First-principles data

At the HSE06 level, the (0001) surface plane of BiSb3Te6 [#160] (top layer Te, then Sb, Te, Sb, Te, Te and Sb, from the bulk band edges) shows an electron affinity of 4.29 eV.